DFT results

the reaction CH2NH* → CH2N* + H* on Mo(321) was studied in optB88-vdW//rev-vdW-DF2 (remark: not checked against measurements), where its reaction energy at infinite separation of the adsorbed species equals -0.83 eV.
the reaction O2* → 2 O* on Ru(0001) precovered with 2.9 tmm per nm² (1.02 nm² cell, tmm: trimethylenemethane) was studied in rev-vdW-DF2 (remark: not checked against measurements; an adsorbed state may be short-lived), where its reaction energy at infinite separation of the adsorbed species equals -3.52 eV.
Within optB88-vdW//r²SCAN+rVV10, the reaction O-H* + WF6 → O-WF5* + HF on disordered RuO2 layer on Ru(0001), with 3.8 OH per nm² (a model of ruthenium's native oxide) (slab cell with a surface area of 1.57 nm²) (remark: not checked against measurements; its electronic state is in doubt; one patch of a glass that a learned potential made; other bonds change too) is found to have a reaction energy from the separated reactants to the adsorbed products of -0.22 eV, a ΔEr for non-interacting reactants going to non-interacting products of -0.18 eV and an energy cost of desorbing the volatile by-product of 0.04 eV.
Within optB88-vdW//rev-vdW-DF2, the reaction CH3CH(C)NC(CH3)N* → CH3C(N)N* + CH3CHC* on Co(0001) (remark: not checked against measurements) is found to have a reaction energy at infinite separation of the adsorbed species of -0.10 eV.